Q: What does r2SCAN+rVV10 give for the (001) surface of ZrTeSeS (P2_1/m) (top layer Te, then Se)?
A: The electron work function is 5.01 eV.

Q: What does r2SCAN meta-GGA give for the (11-20) surface of gamma2-Mn5Al8 (top layer 2 Al, then Mn2Al2)?
A: The electron work function is 4.31 eV.

Task: estimate the r2SCAN meta-GGA result for the (011) surface of lithium iridium boride LiIrB (Fddd) (top layer Ir, then B).
Answer: electron work function 4.48 eV

Task: estimate the r2SCAN meta-GGA result for the (001) surface of Ti3Mn2Cu (P4/mmm) (ending in Ti over Mn, Ti and Mn).
Answer: electron work function 3.58 eV